Calculated properties

PET-OMat-S (machine-learned potential) predicts that Ba$_{2}$Pd$_{6}$SiAs (#166) has a bulk modulus of 83 GPa.

PBEsol+DMFT gives Fe2BC (P-6m2) (on the lattice of Ru2BC) a largest lasting moment of a d shell in the paramagnet of 0.596 μB, a largest instantaneous moment of a d shell of 1.893 μB and a mass enhancement of the quasiparticles of 1.812.